Computed values

Mg4Sn2SiGeN8 (P1, No. 1) / PET-OMat-S+D3(BJ) (machine-learned potential) / aggregate shear-wave velocity VS 3.895 km/s / elastic Debye temperature θD 556.6 K
C3Si7 (Imm2, No. 44) / PET-OMAD-S (machine-learned potential) / aggregate shear-wave velocity VS 5.467 km/s / elastic Debye temperature θD 757.7 K
In2HfSiO7 (Cm, No. 8) / SevenNet-l3i5+D3(BJ) (machine-learned potential) / aggregate shear-wave velocity VS 2.561 km/s / elastic Debye temperature θD 357.8 K
IrPd3 (Pm-3m, No. 221) / PET-OMat-S (machine-learned potential) / aggregate shear-wave velocity VS 2.261 km/s / elastic Debye temperature θD 306.2 K